r2SCAN meta-GGA predicts that ScMg2 (C2/m, no. 12) has a V_zz(Sc) of 0.95 ×10²¹ V/m², an EFG asymmetry (Sc) of 0.31, a Sc NQCC (absolute value) of 5.08 MHz and a position of the highest-frequency peak in the scandium NQR spectrum of 1.08 MHz.
r2SCAN meta-GGA predicts that Na2Ag3Zn (R-3m, no. 166) has a V_zz(Zn) of -6.13 ×10²¹ V/m², an EFG asymmetry (Zn) of 0.00, a Zn NQCC (absolute value) of 18.1 MHz and a position of the highest-frequency peak in the zinc NQR spectrum of 5.43 MHz.
r2SCAN meta-GGA gives ScIn4 (I4/m) a V_zz(Sc) of 0.35 ×10²¹ V/m², an EFG asymmetry (Sc) of 0.00, a Sc NQCC (absolute value) of 1.85 MHz, a position of the highest-frequency peak in the scandium NQR spectrum of 0.396 MHz, a V_zz(In) of 9.92 ×10²¹ V/m² and an EFG asymmetry (In) of 0.55.
r²SCAN+U predicts that Li3V2O2(PO4)2 (P-1) has a V_zz(P) of -0.77 ×10²¹ V/m² and an EFG asymmetry (P) of 0.77.
r2SCAN meta-GGA gives Ag7Ga2 (P-31m) a V_zz(Ga) of -2.16 ×10²¹ V/m², an EFG asymmetry (Ga) of 0.00, a Ga NQCC (absolute value) of 8.93 MHz and a position of the highest-frequency peak in the gallium NQR spectrum of 4.47 MHz.
r2SCAN meta-GGA predicts that La2Ag3Al (Fmmm, no. 69) has a V_zz(Al) of 3.14 ×10²¹ V/m², an EFG asymmetry (Al) of 0.17, an Al NQCC (absolute value) of 11.1 MHz and a position of the highest-frequency peak in the aluminum NQR spectrum of 3.32 MHz.
r²SCAN+rVV10 predicts that HfTeS4 (C2/m, no. 12) has a V_zz(Hf) of 3.28 ×10²¹ V/m², an EFG asymmetry (Hf) of 0.42, a Hf NQCC (absolute value) of 267 MHz, a position of the highest-frequency peak in the hafnium NQR spectrum of 56.2 MHz, a V_zz(Te) of 5.84 ×10²¹ V/m² and an EFG asymmetry (Te) of 0.41.
r2SCAN meta-GGA gives SrMg2Au2 (P4/mmm, no. 123) a V_zz(Sr) of 2.72 ×10²¹ V/m², an EFG asymmetry (Sr) of 0.00, a Sr NQCC (absolute value) of 20.1 MHz, a position of the highest-frequency peak in the strontium NQR spectrum of 3.35 MHz, a V_zz(Mg) of 1.35 ×10²¹ V/m² and an EFG asymmetry (Mg) of 0.57.
r²SCAN+U+rVV10 gives Cs2AgCrBr6 (Fm-3m) a V_zz(Cr) of -0.011 ×10²¹ V/m², an EFG asymmetry (Cr) of 0.00, a Cr NQCC (absolute value) of 0.041 MHz, a position of the highest-frequency peak in the chromium NQR spectrum of 0.020 MHz, a V_zz(Br) of 32.9 ×10²¹ V/m² and an EFG asymmetry (Br) of 0.00.
r2SCAN meta-GGA gives BaLuGe4N7 (P63mc) a V_zz(Ba) of 0.133 ×10²¹ V/m², an EFG asymmetry (Ba) of 0.00, a Ba NQCC (absolute value) of 0.756 MHz, a position of the highest-frequency peak in the barium NQR spectrum of 0.378 MHz, a V_zz(Lu) of -1.64 ×10²¹ V/m² and an EFG asymmetry (Lu) of 0.00.
r²SCAN+rVV10 predicts that MgI2·8H2O (Cmce, no. 64) has a V_zz(Mg) of -0.73 ×10²¹ V/m², an EFG asymmetry (Mg) of 0.71, a Mg NQCC (absolute value) of 3.53 MHz, a position of the highest-frequency peak in the magnesium NQR spectrum of 0.980 MHz, a V_zz(I) of 7.28 ×10²¹ V/m² and an EFG asymmetry (I) of 0.02.
r²SCAN+rVV10 predicts that Ga(NH3)2Cl3 (C2/m) has a V_zz(Ga) of 12.1 ×10²¹ V/m², an EFG asymmetry (Ga) of 1, a Ga NQCC (absolute value) of 50.1 MHz, a position of the highest-frequency peak in the gallium NQR spectrum of 28.9 MHz, a V_zz(N) of -3.22 ×10²¹ V/m² and an EFG asymmetry (N) of 0.13.
r2SCAN meta-GGA predicts that NaAl11O17 (R3m) has a V_zz(Na) of -1.11 ×10²¹ V/m², an EFG asymmetry (Na) of 0.00, a Na NQCC (absolute value) of 2.78 MHz and a position of the highest-frequency peak in the sodium NQR spectrum of 1.39 MHz.
r2SCAN meta-GGA gives Ca2AuP (P21/m, no. 11) a V_zz(P) of -1.39 ×10²¹ V/m² and an EFG asymmetry (P) of 0.19.
r²SCAN+rVV10 gives Cs2TlAsCl6 (P21/c, no. 14) a V_zz(As) of 0.032 ×10²¹ V/m², an EFG asymmetry (As) of 0.62, an As NQCC (absolute value) of 0.244 MHz and a position of the highest-frequency peak in the arsenic NQR spectrum of 0.129 MHz.
r²SCAN+rVV10 gives ordered Sr4Sb0.5As2.5 (I-4, no. 82) a V_zz(Sb) of 4.00 ×10²¹ V/m², an EFG asymmetry (Sb) of 0.00, a Sb NQCC (absolute value) of 52.5 MHz and a position of the highest-frequency peak in the antimony NQR spectrum of 15.7 MHz.
r²SCAN+U gives Ce2SiO4Te (Pbcm, no. 57) a V_zz(Si) of 2.30 ×10²¹ V/m², an EFG asymmetry (Si) of 0.11, a V_zz(Te) of 4.83 ×10²¹ V/m² and an EFG asymmetry (Te) of 0.26.
r2SCAN meta-GGA predicts that BaZr2F10 (C2/c) has a V_zz(Ba) of -1.53 ×10²¹ V/m², an EFG asymmetry (Ba) of 0.75, a Ba NQCC (absolute value) of 8.74 MHz, a position of the highest-frequency peak in the barium NQR spectrum of 4.77 MHz, a V_zz(Zr) of 4.97 ×10²¹ V/m² and an EFG asymmetry (Zr) of 0.74.
r2SCAN meta-GGA gives VMnAl (P4/nmm, no. 129) a V_zz(V) of 1.97 ×10²¹ V/m², an EFG asymmetry (V) of 0.00, a V NQCC (absolute value) of 2.48 MHz, a position of the highest-frequency peak in the vanadium NQR spectrum of 0.531 MHz, a V_zz(Mn) of -0.41 ×10²¹ V/m² and an EFG asymmetry (Mn) of 0.00.
r2SCAN meta-GGA predicts that TiCu5Au6 (Immm, no. 71) has a V_zz(Ti) of 0.92 ×10²¹ V/m², an EFG asymmetry (Ti) of 0.49, a Ti NQCC (absolute value) of 5.51 MHz and a position of the highest-frequency peak in the titanium NQR spectrum of 1.15 MHz.
r2SCAN meta-GGA gives Bi2Cu2HfO4S2 (I4/mmm) a V_zz(Bi) of -11.8 ×10²¹ V/m², an EFG asymmetry (Bi) of 0.00, a Bi NQCC (absolute value) of 120 MHz, a position of the highest-frequency peak in the bismuth NQR spectrum of 20.0 MHz, a V_zz(Cu) of -0.93 ×10²¹ V/m² and an EFG asymmetry (Cu) of 0.00.
r2SCAN meta-GGA predicts that LaPt2SnSb (P4/nmm, no. 129) has a V_zz(La) of 2.59 ×10²¹ V/m², an EFG asymmetry (La) of 0.00, a La NQCC (absolute value) of 12.9 MHz, a position of the highest-frequency peak in the lanthanum NQR spectrum of 2.77 MHz, a V_zz(Sn) of -10.4 ×10²¹ V/m² and an EFG asymmetry (Sn) of 0.00.
r2SCAN meta-GGA predicts that CsKBiO3 (C2/c, no. 15) has a V_zz(Cs) of 9.92 ×10²¹ V/m², an EFG asymmetry (Cs) of 0.16, a Cs NQCC (absolute value) of 0.822 MHz, a position of the highest-frequency peak in the cesium NQR spectrum of 0.176 MHz, a V_zz(K) of 1.31 ×10²¹ V/m² and an EFG asymmetry (K) of 0.69.
r2SCAN meta-GGA predicts that ThRhSiH (P4/nmm) has a V_zz(Si) of 0.69 ×10²¹ V/m², an EFG asymmetry (Si) of 0.00, a V_zz(H) of -0.09 ×10²¹ V/m², an EFG asymmetry (H) of 0.00, a H NQCC (absolute value) of 0.0063 MHz and a position of the highest-frequency peak in the hydrogen NQR spectrum of 0.0047 MHz.
r²SCAN+rVV10 predicts that GaSiTe (R-3m, no. 166) has a V_zz(Ga) of -8.71 ×10²¹ V/m², an EFG asymmetry (Ga) of 0.00, a Ga NQCC (absolute value) of 36.0 MHz, a position of the highest-frequency peak in the gallium NQR spectrum of 18.0 MHz, a V_zz(Si) of -0.70 ×10²¹ V/m² and an EFG asymmetry (Si) of 0.00.
r2SCAN meta-GGA gives YbCr2Al20 (Fd-3m, no. 227) a V_zz(Yb) of 0.00 ×10²¹ V/m², a V_zz(Cr) of -2.03 ×10²¹ V/m², an EFG asymmetry (Cr) of 0.00, a Cr NQCC (absolute value) of 7.35 MHz and a position of the highest-frequency peak in the chromium NQR spectrum of 3.67 MHz.
r2SCAN meta-GGA gives CaRh6Si3As (P-6m2, no. 187) a V_zz(Ca) of -1.92 ×10²¹ V/m², an EFG asymmetry (Ca) of 0.00, a Ca NQCC (absolute value) of 1.90 MHz, a position of the highest-frequency peak in the calcium NQR spectrum of 0.406 MHz, a V_zz(Si) of 3.15 ×10²¹ V/m² and an EFG asymmetry (Si) of 0.55.
r2SCAN meta-GGA gives TlSrO2Cl (P21/m, no. 11) a V_zz(Tl) of -60.6 ×10²¹ V/m², an EFG asymmetry (Tl) of 0.45, a V_zz(Sr) of 4.14 ×10²¹ V/m², an EFG asymmetry (Sr) of 0.49, a Sr NQCC (absolute value) of 30.6 MHz and a position of the highest-frequency peak in the strontium NQR spectrum of 4.99 MHz.
r²SCAN+rVV10 predicts that Cs3K3GeI8 (R-3m, no. 166) has a V_zz(Cs) of -6.16 ×10²¹ V/m², an EFG asymmetry (Cs) of 0.48, a Cs NQCC (absolute value) of 0.511 MHz, a position of the highest-frequency peak in the cesium NQR spectrum of 0.107 MHz, a V_zz(K) of 0.89 ×10²¹ V/m² and an EFG asymmetry (K) of 0.39.
r2SCAN meta-GGA gives Ni2RhP (Cmcm, no. 63) a V_zz(P) of -0.40 ×10²¹ V/m² and an EFG asymmetry (P) of 0.19.
r²SCAN+rVV10 predicts that C16H20MnN10O4S2 (P-1, no. 2) has a V_zz(Mn) of -3.34 ×10²¹ V/m², an EFG asymmetry (Mn) of 0.82, a Mn NQCC (absolute value) of 26.7 MHz, a position of the highest-frequency peak in the manganese NQR spectrum of 7.26 MHz, a V_zz(S) of 21.2 ×10²¹ V/m² and an EFG asymmetry (S) of 0.07.
r²SCAN+U+rVV10 predicts that CsCdMnCl6 (C2, no. 5) has a V_zz(Mn) of -2.82 ×10²¹ V/m², an EFG asymmetry (Mn) of 0.10, a Mn NQCC (absolute value) of 22.5 MHz and a position of the highest-frequency peak in the manganese NQR spectrum of 6.74 MHz.